Simulation summary

- hexagonal HgV3N2 (P6_3/mmc): SevenNet-0 (machine-learned potential) lowest optical phonon frequency at Γ (imaginary shown as negative) 20.61 cm-1
- tetragonal Cr2Ti2N3 (I4/mmm): PET-OMat-S (machine-learned potential) lowest optical phonon frequency at Γ (imaginary shown as negative) 98.02 cm-1
- monoclinic Zn2CdMgSe2S2 (Cm): PET-OMat-S+D3(BJ) (machine-learned potential) lowest optical phonon frequency at Γ (imaginary shown as negative) 36.27 cm-1
- rhombohedral GaPd2RhSc4 (R-3m): MACE-MPA-0 (machine-learned potential) lowest optical phonon frequency at Γ (imaginary shown as negative) 66.65 cm-1
- monoclinic ZnPd5 (C2/m): PBEsol lowest optical phonon frequency at Γ (imaginary shown as negative) 97.85 cm-1
- tetragonal AlRh2Ta (P4/mmm): HSE06 lowest optical phonon frequency at Γ (imaginary shown as negative) 130.3 cm-1
- orthorhombic CuCo6Ti5 (Immm): PBEsol lowest optical phonon frequency at Γ (imaginary shown as negative) 121.1 cm-1
- tetragonal TlNa2PO4 (I-42m): PBEsol lowest optical phonon frequency at Γ (imaginary shown as negative) -26.47 cm-1, ε∞ (isotropic average) 3.434, n∞ (orientational average) 1.853, birefringence (ne − no) 0.015
- orthorhombic Al8Ni2PtIrAg4 (Fmm2): MACE-MPA-0 (machine-learned potential) lowest optical phonon frequency at Γ (imaginary shown as negative) 22.25 cm-1
- trigonal SnGePb10 (P3m1): PBEsol lowest optical phonon frequency at Γ (imaginary shown as negative) 10.69 cm-1
- tetragonal Au2Rh5Mn (I4/mmm): PBEsol (remark: not the ground state) lowest optical phonon frequency at Γ (imaginary shown as negative) 90.24 cm-1
- monoclinic sodium bismuth titanate (NaBiTi2O6) (C2/c): HISS lowest optical phonon frequency at Γ (imaginary shown as negative) 35.71 cm-1
- rhombohedral GaInF6 (R-3): SevenNet-l3i5 (machine-learned potential) lowest optical phonon frequency at Γ (imaginary shown as negative) 110.3 cm-1
- tetragonal cesium superoxide: optB88-vdW lowest optical phonon frequency at Γ (imaginary shown as negative) 143.7 cm-1
- monoclinic Pd8Pt3Fe (P2/m): EAM (force field) lowest optical phonon frequency at Γ (imaginary shown as negative) 58.45 cm-1
- triclinic C12H16Cl2AuN4O8 (P-1): r²SCAN+D3(BJ) lowest optical phonon frequency at Γ (imaginary shown as negative) 31.91 cm-1